DFT results

Compound  Symmetry  Case  Theory  Remark  Result
TaB2  P6/mmm, No. 191  interstitial antimony atom  r²SCAN  not checked against measurements; the ideal crystal is unstable in this method  Sb defect formation energy (reference: elemental bulk Sb) 14.41 eV
IrSi  Pnma, No. 62  zirconium-on-iridium substitution, element-rich limits at μ_i = μ_i(pure element) or where a vacancy formation energy reaches zero, other compounds neglected  optB86b-vdW on r2SCAN geometries  not checked against measurements; may not be converged with the cell's size  solution energy of Zr under Ir-rich conditions, relative to bulk Zr 0.30 eV; solution energy of Zr under Si-rich conditions, relative to bulk Zr -1.00 eV